DFT (PBEsol) gives the band of the Si-H stretch of SiH bonded to Ge and two Si (one mode per cell) at the reacting site after the step SiH2Cl* → SiH* + HCl(g) (at two bonded surface atoms (Ge-SiH2Cl and Ge-H)) on H-terminated Si(110) (apart from the reaction site) (cell covering 1.3 square nanometres) (remark: the product may have lower forms) an average length of the stretching bonds of 1.509 Å.